Calculated properties

We ran CCSD(T)//ωB97X-D3(BJ) on the splitting of a free TaCl(OH) molecule into neutral Ta(OH) and Cl fragments (remark: not checked against measurements; a ground state's spin is unsure; spin-contaminated) and found that its bond cleavage energy at 0 K is 5.05 eV. We ran r2SCAN-D4//ωB97X-D3(BJ) on the splitting of a free ZrCl3 molecule into neutral ZrCl2 and Cl fragments (remark: not checked against measurements) and found that its bond cleavage energy at 0 K is 5.29 eV.